Calculated properties

Within DFT (r2SCAN), Co1 Cu1 Y2 (space group Amm2) is found to have a 400–700 nm absorption cross section per volume of a sphere in water in the small-particle limit of 20 μm²/μm³ and a 700–1350 nm absorption cross section per volume of a sphere in water in the small-particle limit of 5.8 μm²/μm³.

Al7 La2 (space group P-3m1) was studied in DFT (r2SCAN), where its 400–700 nm absorption cross section per volume of a sphere in water in the small-particle limit equals 11 μm²/μm³ and its 700–1350 nm absorption cross section per volume of a sphere in water in the small-particle limit equals 3.6 μm²/μm³.

Within DFT (r2SCAN), Ta2GaB (space group P63/mmc) is found to have a 400–700 nm absorption cross section per volume of a sphere in water in the small-particle limit of 12 μm²/μm³ and a 700–1350 nm absorption cross section per volume of a sphere in water in the small-particle limit of 5.4 μm²/μm³.

Ir2 Pd1 Sc3 Sn3 (space group P-62m) was studied in DFT (r2SCAN), where its 400–700 nm absorption cross section per volume of a sphere in water in the small-particle limit equals 11 μm²/μm³ and its 700–1350 nm absorption cross section per volume of a sphere in water in the small-particle limit equals 4.1 μm²/μm³.

Cu2 Rh1 Y3 (space group P4/mmm) was studied in DFT (r2SCAN), where its 400–700 nm absorption cross section per volume of a sphere in water in the small-particle limit equals 27 μm²/μm³ and its 700–1350 nm absorption cross section per volume of a sphere in water in the small-particle limit equals 7.2 μm²/μm³.

Within DFT (r2SCAN), Co4 Ru1 Zr5 (space group P4/mmm) is found to have a 400–700 nm absorption cross section per volume of a sphere in water in the small-particle limit of 10 μm²/μm³ and a 700–1350 nm absorption cross section per volume of a sphere in water in the small-particle limit of 6.7 μm²/μm³.

Within DFT (r2SCAN), Ca4 Si1 Zn3 (space group Pmm2) is found to have a 400–700 nm absorption cross section per volume of a sphere in water in the small-particle limit of 34 μm²/μm³ and a 700–1350 nm absorption cross section per volume of a sphere in water in the small-particle limit of 6.9 μm²/μm³.

Within DFT (r2SCAN), Ga1 Ir5 Sc4 (space group P4/mmm) is found to have a 400–700 nm absorption cross section per volume of a sphere in water in the small-particle limit of 19 μm²/μm³ and a 700–1350 nm absorption cross section per volume of a sphere in water in the small-particle limit of 4.8 μm²/μm³.

Au7 In2 Sb2 Sn1 (space group C2/m) was studied in DFT (r2SCAN), where its 400–700 nm absorption cross section per volume of a sphere in water in the small-particle limit equals 15 μm²/μm³ and its 700–1350 nm absorption cross section per volume of a sphere in water in the small-particle limit equals 2.9 μm²/μm³.

Cu4 Ge2 Y1 (space group Cmmm) was studied in DFT (r2SCAN), where its 400–700 nm absorption cross section per volume of a sphere in water in the small-particle limit equals 21 μm²/μm³ and its 700–1350 nm absorption cross section per volume of a sphere in water in the small-particle limit equals 6.3 μm²/μm³.

Ni1 P1 Pt1 (space group P2_1/m) was studied in DFT (r2SCAN), where its 400–700 nm absorption cross section per volume of a sphere in water in the small-particle limit equals 18 μm²/μm³ and its 700–1350 nm absorption cross section per volume of a sphere in water in the small-particle limit equals 5.1 μm²/μm³.

Pt1 Rh2 Sb1 (space group P4/mmm) was studied in DFT (r2SCAN), where its 400–700 nm absorption cross section per volume of a sphere in water in the small-particle limit equals 8.3 μm²/μm³ and its 700–1350 nm absorption cross section per volume of a sphere in water in the small-particle limit equals 2.0 μm²/μm³.

Within DFT (r2SCAN), LaPt4Zn (space group F-43m) is found to have a 400–700 nm absorption cross section per volume of a sphere in water in the small-particle limit of 12 μm²/μm³ and a 700–1350 nm absorption cross section per volume of a sphere in water in the small-particle limit of 4.9 μm²/μm³.

Within DFT (r2SCAN), NbV4W5 (space group P4/mmm) is found to have a 400–700 nm absorption cross section per volume of a sphere in water in the small-particle limit of 11 μm²/μm³ and a 700–1350 nm absorption cross section per volume of a sphere in water in the small-particle limit of 4.5 μm²/μm³.

Within DFT (r2SCAN), Zr3TiO (space group Pm-3m) is found to have a 400–700 nm absorption cross section per volume of a sphere in water in the small-particle limit of 14 μm²/μm³ and a 700–1350 nm absorption cross section per volume of a sphere in water in the small-particle limit of 4.5 μm²/μm³.

Within r²SCAN+rVV10, Au1 Sb1 Te1 (space group P3m1) is found to have a 400–700 nm absorption cross section per volume of a sphere in water in the small-particle limit of 7.4 μm²/μm³ and a 700–1350 nm absorption cross section per volume of a sphere in water in the small-particle limit of 1.7 μm²/μm³.